Q: What does LDA give for the tetragonal Zn₄AgAu₅ (110) surface [P4/mmm, no. 123] (film thickness 6.4 Å) (remark: doubtful: it includes the strain energy of another functional's geometry)?
A: The surface energy γ is 1.63 J m-2.

Task: estimate the HISS result for the tetragonal NbTiGe (100) surface [P4/nmm, no. 129] (film thickness 10.8 Å) (remark: doubtful: it includes the strain energy of another functional's geometry).
Answer: surface energy γ 2.39 J m-2

Task: estimate the PET-OMat-S (machine-learned potential) result for the rhombohedral VScO₃ (112̄0) surface [R3̄, no. 148] (film thickness 10.3 Å).
Answer: surface energy γ 1.38 J m-2

Task: estimate the PBEsol result for the rhombohedral Ru₇Ta₆ (101̄1) surface [R3̄m, no. 166] (film thickness 13.1 Å).
Answer: surface energy γ 2.84 J m-2

Task: estimate the HSE06 result for the tetragonal ZnSc₂ (100) surface [I4/mmm, no. 139] (film thickness 6.5 Å) (remark: doubtful: it includes the strain energy of another functional's geometry).
Answer: surface energy γ 1.39 J m-2

Task: estimate the r2SCAN result for the (110) surface of Ir8Cu [I4/mmm] (11.4 Å film).
Answer: surface energy γ 3.05 J m-2

Q: What does r2SCAN give for the tetragonal Al₂Cu₄Y (101) surface [I4/mmm, no. 139] (film thickness 11.9 Å)?
A: The surface energy γ is 1.58 J m-2.

Q: What does MACE-MPA-0 (machine-learned potential) give for the rhombohedral Al₂Ag₂Co (112̄0) surface [R3m, no. 160] (film thickness 7.0 Å)?
A: The surface energy γ is 0.94 J m-2.

Task: estimate the r2SCAN result for the (311) surface of L12 Pt3Sn [Pm-3m] (6.0 Å film).
Answer: surface energy γ 1.61 J m-2

Q: What does HSEsol give for a (100)-oriented surface of orthorhombic dicalcium cuprate (Ca₂CuO₃) [Immm, no. 71] (film thickness 8.1 Å) (remark: doubtful: it includes the strain energy of another functional's geometry)?
A: The surface energy γ is 1.66 J m-2.

Q: What does r2SCAN give for a (010)-oriented surface of monoclinic gallium orthoniobate (GaNbO₄) [P2/c, no. 13] (film thickness 16.7 Å)?
A: The surface energy γ is 1.25 J m-2.

Q: What does PBEsol give for the (101) surface of AgCuGa4 [P4/mmm] (10.2 Å film)?
A: The surface energy γ is 0.88 J m-2.